First-principles data

When TiScN2 (space group R-3m, No. 166) is calculated with r2SCAN, from the Fermi surface, the ⟨ħω_p⟩ is 5.69 eV.
We ran r2SCAN, from the Fermi surface on half-Heusler CoNbSb and found that its ⟨ħω_p⟩ is 3.02 eV.
We ran PBEsol, from the Fermi surface on CsHf2Zr4As3Te6 (space group C2/m) and found that its ⟨ħω_p⟩ is 2.91 eV.
When La2NiTe6 (space group Amm2) is calculated with r2SCAN, from the Fermi surface, the ⟨ħω_p⟩ is 4.09 eV.
We ran r2SCAN, from the Fermi surface on ZnPt5As (space group P4/mmm, No. 123) and found that its ⟨ħω_p⟩ is 4.27 eV.
We ran r2SCAN, from the Fermi surface on ThScRu4 (space group F-43m) and found that its ⟨ħω_p⟩ is 3.00 eV.
We ran r2SCAN, from the Fermi surface on GaGe2 (space group I4_1/amd, No. 141) and found that its ⟨ħω_p⟩ is 4.64 eV.
We ran r2SCAN+rVV10, from the Fermi surface on Hf3MgS6 (space group C2/m, No. 12) and found that its ⟨ħω_p⟩ is 3.86 eV.
We ran r2SCAN, from the Fermi surface on GaZn3Y4 (space group R-3m, No. 166) and found that its ⟨ħω_p⟩ is 3.56 eV.
When TiNiZn2 (space group F-43m) is calculated with r2SCAN, from the Fermi surface, the ⟨ħω_p⟩ is 2.89 eV.
We ran r2SCAN, from the Fermi surface on InZn3Cu3 (space group I4mm, No. 107) and found that its ⟨ħω_p⟩ is 7.97 eV.
When NbPtO2 (space group P-6m2, No. 187) is calculated with r2SCAN, from the Fermi surface, the ⟨ħω_p⟩ is 4.20 eV.
We ran r2SCAN+rVV10, from the Fermi surface on NaHf4S7 (space group R3m) and found that its ⟨ħω_p⟩ is 3.37 eV.
When MAX-phase V2GeC is calculated with r2SCAN, from the Fermi surface, the ⟨ħω_p⟩ is 4.21 eV.
When Au5Si3 (space group C2/m, No. 12) is calculated with r2SCAN, from the Fermi surface, the ⟨ħω_p⟩ is 3.52 eV.
When MnW2B2 (space group P4/mbm, No. 127) is calculated with r2SCAN, from the Fermi surface, the ⟨ħω_p⟩ is 4.08 eV.
When HfSc3N4 (space group I4/mmm, No. 139) is calculated with r2SCAN, from the Fermi surface, the ⟨ħω_p⟩ is 5.08 eV.
We ran r2SCAN, from the Fermi surface on BiSn4 (space group R-3m, No. 166) and found that its ⟨ħω_p⟩ is 8.02 eV.
When ReYC2 (space group P6_3/mmc, No. 194) is calculated with r2SCAN, from the Fermi surface, the ⟨ħω_p⟩ is 2.63 eV.
We ran r2SCAN, from the Fermi surface on Cu3GaS4 (space group Pmn21) and found that its ⟨ħω_p⟩ is 2.89 eV.
We ran r2SCAN, from the Fermi surface on YMoN2 (space group Pnma) and found that its ⟨ħω_p⟩ is 1.92 eV.
When Bi2Sr7F10 (space group I4/mmm, No. 139) is calculated with r2SCAN, from the Fermi surface, the ⟨ħω_p⟩ is 3.42 eV.
We ran r2SCAN, from the Fermi surface on Sc4Lu2SiS5 (space group C2/m, No. 12) and found that its ⟨ħω_p⟩ is 4.59 eV.
We ran r2SCAN+rVV10, from the Fermi surface on Ge5Te4I (space group I4/mmm, No. 139) and found that its ⟨ħω_p⟩ is 3.78 eV.